We ran r2SCAN+D3(BJ) on the (110) surface plane of La3Ir3Ga2 in Cmcm (film thickness 7.8 Å) and found that its surface energy is 1.41 J/m².